{"compound": "indium iodide InI", "space_group": "Cmcm, No. 63", "method": "DFT-PBEsol", "crystal density [g/cm^3]": 5.80, "measured": "density = 5.32 g/cm³"}
{"compound": "SrCaAs2", "space_group": "P63/mmc", "method": "DFT-r2SCAN", "crystal density [g/cm^3]": 4.00, "decomposition energy ΔE_d (compound minus competing phases) [meV atom⁻¹]": -9, "cohesive energy [eV per atom]": 3.70}